Simulation summary

Task: estimate the DFT (LDA) result for cubic KBaSb (No. 216) (remark: doubtful).
Answer: orientationally averaged effective hole mass (harmonic average) 0.976 mₑ

Task: estimate the DFT (LDA) result for orthorhombic AuS₂Cl (No. 20) (remark: doubtful: it relaxed to a cell whose proportions differ from the given one's by over 8%).
Answer: orientationally averaged effective hole mass (harmonic average) 0.590 mₑ, Voigt–Reuss–Hill shear modulus 8.46 GPa, E_VRH 23.41 GPa and polycrystalline Poisson's ratio ν (Hill average) 0.383

Task: estimate the DFT-PBEsol result for Ba2LaNbO6 (C2/m) (+1.5% shear strain between [010] and [100]) (remark: doubtful).
Answer: orientationally averaged effective hole mass (harmonic average) 1.432 mₑ

Task: estimate the HSE06+D3 result for C6H4F4Br2N2 (P-1) (remark: doubtful).
Answer: orientationally averaged effective hole mass (harmonic average) 2.109 mₑ

Q: What does DFT-r2SCAN give for rhombohedral BaBi₂HfO₆ (No. 146) (remark: doubtful)?
A: The orientationally averaged effective hole mass (harmonic average) is 2.088 mₑ.

Q: What does r2SCAN+D3(BJ)-ATM give for monoclinic C₁₀H₈As₃O₆V (No. 5) (remark: doubtful)?
A: The orientationally averaged effective hole mass (harmonic average) is 4.254 mₑ.

Task: estimate the r2SCAN-L result for trigonal Sr₃Y₂MoO₉ (No. 164).
Answer: orientationally averaged effective hole mass (harmonic average) 1.397 mₑ

Q: What does PBEsol+D3(BJ) give for C7H4Cl2Se (P21/m) (remark: doubtful)?
A: The orientationally averaged effective hole mass (harmonic average) is 5.091 mₑ.

Task: estimate the SG4 result for monoclinic C₄Se₆ (No. 14).
Answer: orientationally averaged effective hole mass (harmonic average) 1.248 mₑ

Q: What does mBJ give for orthorhombic ScHfNO₂ (No. 24) (+2% biaxial strain parallel to (001))?
A: The orientationally averaged effective hole mass (harmonic average) is 1.121 mₑ.

Task: estimate the DFT-r2SCAN result for trigonal K₃BiAs₆Se₁₂ (No. 147) (uniaxial strain ε = +2% along [11̄00]).
Answer: orientationally averaged effective hole mass (harmonic average) 1.360 mₑ, energy relative to the unstrained structure 1.147 meV per atom and uniaxial tensile stress (negative in compression) 0.638 GPa

Q: What does rVV10 give for monoclinic C₅FeO₅ (No. 15) (external pressure of 8 GPa) (remark: doubtful)?
A: The orientationally averaged effective hole mass (harmonic average) is 2.805 mₑ.

Task: estimate the DFT-PBEsol result for rhombohedral ordered Mg₀.₆Hg₀.₄Se₀.₂Te₀.₈ (No. 160).
Answer: orientationally averaged effective hole mass (harmonic average) 0.142 mₑ

Q: What does SOGGA give for rhombohedral SrZnGe₂O₆ (No. 148)?
A: The orientationally averaged effective hole mass (harmonic average) is 2.138 mₑ.

Q: What does DFT-r2SCAN give for rhombohedral TlAlF₆ (No. 148) (remark: doubtful: two programs disagree under PBEsol)?
A: The orientationally averaged effective hole mass (harmonic average) is 2.716 mₑ and the polycrystalline Poisson's ratio ν (Hill average) is 0.173.

Q: What does LAK give for cubic LiLuNiGe (No. 216) (using the LiLuNiSi cell parameters)?
A: The orientationally averaged effective hole mass (harmonic average) is 0.273 mₑ and the highest spin moment of any atom is 0.000 μB.

Task: estimate the r2SCAN+rVV10+SOC result for monoclinic K₂Li₂HfS₄ (No. 12) (remark: doubtful).
Answer: orientationally averaged effective hole mass (harmonic average) 0.755 mₑ

Q: What does DFT-r2SCAN give for trigonal InTlF₆ (No. 143) (remark: doubtful: it relaxed to a cell whose proportions differ from the given one's by over 8%)?
A: The orientationally averaged effective hole mass (harmonic average) is 2.608 mₑ and the energy difference ΔE with respect to the R3̄ ordered configuration is -0.944 meV per atom.

Task: estimate the DFT-PBEsol result for monoclinic CdSiO₃ (uniaxial strain ε = +1% along [010]) (remark: doubtful).
Answer: orientationally averaged effective hole mass (harmonic average) 3.315 mₑ

Task: estimate the DFT-PBEsol result for monoclinic CaMg₂Hg₃O₆ (No. 12).
Answer: orientationally averaged effective hole mass (harmonic average) 1.244 mₑ

Task: estimate the DFT-PBEsol result for Pb3O4 (Pbam).
Answer: orientationally averaged effective hole mass (harmonic average) 0.429 mₑ

Task: estimate the GFN1-xTB (tight binding) result for 4H-SiC (under +1.2% shear between [11̄00] and [0001]).
Answer: orientationally averaged effective hole mass (harmonic average) 1.035 mₑ, energy relative to the unstrained structure 0.584 meV per atom and σ_shear 1.367 GPa
As measured, unstrained SiC (4H, P63mc) has a hole mass of 1 m_e (density-of-states).

Q: What does DFT-r2SCAN give for orthorhombic ordered CuScSe₁.₇₅S₀.₂₅ (No. 44) (using the Cu₄In₄Se₇S cell parameters)?
A: The orientationally averaged effective hole mass (harmonic average) is 1.103 mₑ.

Task: estimate the DFT-HSE06 result for tetragonal SrHfO₃ (uniaxial strain ε = +0.75% along [110]) (remark: doubtful).
Answer: orientationally averaged effective hole mass (harmonic average) 2.039 mₑ

Q: What does DFT (LDA) give for Li5AsO5 (C2/m) (remark: doubtful)?
A: The orientationally averaged effective hole mass (harmonic average) is 1.520 mₑ.

Task: estimate the DFT (LDA) result for monoclinic Rb₂Al₂As₂O (No. 12) (remark: doubtful).
Answer: orientationally averaged effective hole mass (harmonic average) 1.195 mₑ

Q: What does DFT-r2SCAN give for GeSiO3 (P2/c)?
A: The orientationally averaged effective hole mass (harmonic average) is 4.177 mₑ, the Voigt–Reuss–Hill shear modulus is 33.89 GPa, the E_VRH is 82.08 GPa, the polycrystalline Poisson's ratio ν (Hill average) is 0.211 and the aggregate compressional wave velocity V_P is 5.153 km s⁻¹.

Task: estimate the TASK result for monoclinic MoTlOCl₄ (No. 5).
Answer: orientationally averaged effective hole mass (harmonic average) 1.213 mₑ and highest spin moment of any atom 0.953 μB

Task: estimate the TPSS result for rhombohedral CaMgPH (No. 166) ((0001)-plane biaxial strain: +2%, cell clamped out of plane).
Answer: orientationally averaged effective hole mass (harmonic average) 0.473 mₑ, energy relative to the unstrained structure 6.014 meV per atom and avg. in-plane stress (+ = tension) 2.647 GPa

Task: estimate the rVV10 result for C6H3Cl3 (C2/c) (-2.4% biaxial strain in the (001) plane).
Answer: orientationally averaged effective hole mass (harmonic average) 1.765 mₑ, energy relative to the unstrained structure 1.404 meV per atom and avg. in-plane stress (+ = tension) -0.691 GPa

Task: estimate the DFT-PBEsol result for orthorhombic ordered AlP₀.₆₂₅As₀.₃₇₅ (No. 38).
Answer: orientationally averaged effective hole mass (harmonic average) 0.321 mₑ, Voigt–Reuss–Hill shear modulus 43.32 GPa, E_VRH 110.3 GPa, polycrystalline Poisson's ratio ν (Hill average) 0.274 and Vickers hardness (empirical model) 6.542 GPa

Q: What does DFT-PBEsol give for orthorhombic Zn₅CdSnO₈ (No. 71) (remark: doubtful)?
A: The orientationally averaged effective hole mass (harmonic average) is 0.735 mₑ.